Calculated properties

r2SCAN+rVV10 run on Si28B6P4O75 model of BPSG with three B and two P for every 14 Si, reaction B-O + H2 → B-H + H-O of one molecule with one B-O bond, unreacted molecule beside a typical bond of length 1.35 Å, where the B under attack has 3 O neighbors and the departing O has 1 B and 1 Si, at 142° to the bond (remark: the glass is a bond-switching model) finished: atoms-in-molecules (AIM) charge on the B undergoing attack = 2.43 e, q_Bader(leaving O) = -1.62 e, q_Bader(attacking H of the molecule) = 0.01 e, q_Bader(transferred H) = 0.00 e